SrLaAg2P2 (P-3m1, No. 164)
functional: r2SCAN
ΔEf: -0.9 eV atom⁻¹

Ba2NF (R-3m, No. 166), at 8 gigapascals
functional: GW (G₀W₀@PBE)
calculated smallest direct gap: 1.498 eV